- Pt₂Li₃AgH₄ (space group #5): GGA-PBEsol mean distance from Ag to its nearest neighbour 1.860 Å